Calculations on H2S on unpassivated, bare Re(0001) (coverage 0.95 per nm², intact) with r²SCAN+rVV10 (remark: at best metastable, as a reacted form is lower in r2SCAN+rVV10) yield an E_def,surf of 0.14 eV, an E_def(adsorbate) of 0.02 eV, an E_int between the deformed adsorbate and surface of -1.43 eV, a non-local dispersion part of the adsorption energy of -0.27 eV, a ΔZPE of adsorption of 0.10 eV and an ω_max of the adsorbate (harmonic) of 2438 cm⁻¹.

Calculations on HfCl4 adsorbed on hydroxylated tetragonal SrTiO3(001), SrO-ended, with 3.3 OH that bridge two Sr and 3.3 lattice OH per nm² (coverage 0.83 per nm², intact) with r²SCAN+rVV10 (remark: the real surface's reconstruction is left out; the surface is metastable, as it has a lower form; a bond of the surface opens) yield an E_def,surf of 2.34 eV, an E_def(adsorbate) of 2.49 eV, an E_int between the deformed adsorbate and surface of -9.03 eV, a non-local dispersion part of the adsorption energy of -0.58 eV, a ΔZPE of adsorption of 0.03 eV and an ω_max of the adsorbate (harmonic) of 317 cm⁻¹.

With r²SCAN+rVV10, we obtain for SiMeCl3 adsorbed on fluorinated monoclinic HfO2(-111), with 18.3 F per nm² (coverage 0.76 per nm², intact) (remark: the surface is metastable, as it has a lower form) an E_def,surf of 0.04 eV, an E_def(adsorbate) of 0.01 eV, an E_int between the deformed adsorbate and surface of -0.58 eV and a non-local dispersion part of the adsorption energy of -0.35 eV.

With r²SCAN+rVV10, we obtain for NH3 adsorbed on hydroxylated α-Al2O3(0001), with 15.3 bridging OH per nm² (coverage 0.73 per nm², intact) an E_def,surf of 0.05 eV, an E_def(adsorbate) of 0.00 eV, an E_int between the deformed adsorbate and surface of -0.59 eV, a non-local dispersion part of the adsorption energy of -0.11 eV, a ΔZPE of adsorption of 0.08 eV and an ω_max of the adsorbate (harmonic) of 3600 cm⁻¹.

Calculations on WOF4 on unpassivated, bare Cu(111) (coverage 1.14 per nm², intact) with r²SCAN+rVV10 yield an E_def,surf of 0.01 eV, an E_def(adsorbate) of 0.06 eV, an E_int between the deformed adsorbate and surface of -0.64 eV, a non-local dispersion part of the adsorption energy of -0.35 eV, a ΔZPE of adsorption of -0.01 eV and an ω_max of the adsorbate (harmonic) of 1066 cm⁻¹.

With r²SCAN+rVV10, we obtain for SiH4 on NH-terminated θ-TaN(0001), a complete NH layer occupying the next N sites (coverage 1.12 per nm², intact) (remark: an idealized termination) an E_def,surf of 0.00 eV, an E_def(adsorbate) of 0.00 eV, an E_int between the deformed adsorbate and surface of -0.22 eV, a non-local dispersion part of the adsorption energy of -0.16 eV, a ΔZPE of adsorption of 0.03 eV and an ω_max of the adsorbate (harmonic) of 2231 cm⁻¹.

With r²SCAN+rVV10, we obtain for SiMe2(NMe2)2 adsorbed on bare Ni(111) (coverage 1.20 per nm², intact) an E_def,surf of 0.34 eV, an E_def(adsorbate) of 0.64 eV, an E_int between the deformed adsorbate and surface of -2.54 eV and a non-local dispersion part of the adsorption energy of -0.93 eV.

With r²SCAN+rVV10, we obtain for W(NtBu)2(NMe2)2 adsorbed on bare Co(0001) (coverage 0.68 per nm², intact) (remark: the program warned about an electronic state) an E_def,surf of 0.87 eV, an E_def(adsorbate) of 1.48 eV, an E_int between the deformed adsorbate and surface of -4.95 eV and a non-local dispersion part of the adsorption energy of -1.45 eV.

Calculations on hexafluorobutadiene adsorbed on Si(100)-(2×1), with one H on each dimer atom (coverage 0.85 per nm², intact) with r²SCAN+rVV10 (remark: at best metastable, as a reacted form is lower in r2SCAN+rVV10) yield an E_def,surf of 0.01 eV, an E_def(adsorbate) of 0.00 eV, an E_int between the deformed adsorbate and surface of -0.33 eV and a non-local dispersion part of the adsorption energy of -0.25 eV.

With r²SCAN+rVV10, we obtain for ZrCl4 on the (101) face of fluorinated anatase TiO2 with 5.2 terminal F and 5.2 bridging F per nm² (coverage 0.86 per nm², intact) an E_def,surf of 0.11 eV, an E_def(adsorbate) of 0.18 eV, an E_int between the deformed adsorbate and surface of -0.85 eV, a non-local dispersion part of the adsorption energy of -0.35 eV, a ΔZPE of adsorption of 0.02 eV and an ω_max of the adsorbate (harmonic) of 409 cm⁻¹.

Calculations on EtSH adsorbed on Mo(110), with half a layer of O in threefold hollows (2×1) (coverage 0.89 per nm², intact) with r²SCAN+rVV10 (remark: at best metastable, as a reacted form is lower in r2SCAN+rVV10) yield an E_def,surf of 0.22 eV, an E_def(adsorbate) of 0.04 eV, an E_int between the deformed adsorbate and surface of -1.49 eV and a non-local dispersion part of the adsorption energy of -0.41 eV.

With r²SCAN+rVV10, we obtain for AlCl3/AlN(0001) with OH and H2O on the top-layer Al atoms in a 3:1 ratio (coverage 1.00 per nm², intact) (remark: the slab has an unscreened polarization field; the surface is metastable, as it has a lower form; a bond of the surface opens) an E_def,surf of 2.15 eV, an E_def(adsorbate) of 2.86 eV, an E_int between the deformed adsorbate and surface of -7.95 eV, a non-local dispersion part of the adsorption energy of -0.40 eV, a ΔZPE of adsorption of 0.04 eV and an ω_max of the adsorbate (harmonic) of 418 cm⁻¹.

Calculations on Si2Cl6/α-cristobalite SiO2(101), single-silanol density 4.9 nm⁻² (coverage 0.61 per nm², intact) with r²SCAN+rVV10 yield an E_def,surf of 0.02 eV, an E_def(adsorbate) of 0.10 eV, an E_int between the deformed adsorbate and surface of -0.72 eV and a non-local dispersion part of the adsorption energy of -0.42 eV.

Calculations on Pt(MeCp)Me3 adsorbed on W(110), with half a layer of O in threefold hollows (2×1) (coverage 0.88 per nm², intact) with r²SCAN+rVV10 yield an E_def,surf of 0.03 eV, an E_def(adsorbate) of 0.03 eV, an E_int between the deformed adsorbate and surface of -1.01 eV and a non-local dispersion part of the adsorption energy of -0.63 eV.

With r²SCAN+rVV10, we obtain for hexafluoroacetylacetone (enol) adsorbed on bare α-MoO3(010) (coverage 0.77 per nm², intact) an E_def,surf of 0.02 eV, an E_def(adsorbate) of 0.01 eV, an E_int between the deformed adsorbate and surface of -0.49 eV and a non-local dispersion part of the adsorption energy of -0.37 eV.

Calculations on BH3 on unpassivated, bare Ru(0001) (coverage 0.99 per nm², intact) with r²SCAN+rVV10 yield an E_def,surf of 0.20 eV, an E_def(adsorbate) of 1.27 eV, an E_int between the deformed adsorbate and surface of -4.76 eV, a non-local dispersion part of the adsorption energy of -0.22 eV, a ΔZPE of adsorption of 0.03 eV and an ω_max of the adsorbate (harmonic) of 1845 cm⁻¹.